First-principles data

Q: What does r²SCAN give for interstitial C solute at the asymmetric 52.2° Σ75 (3 -4 0)/(2 -11 10) boundary in fcc Rh (number 17 of 141 candidate sites, most stable first, ranked by a machine-learned force field, solute areal density 0.92 nm⁻²)?
A: The shortest carbon-rhodium distance is 1.93 angstrom, the Bader partial charge on the C solute is -0.53 e and the V_Voronoi(C solute) is 9.6 Å3.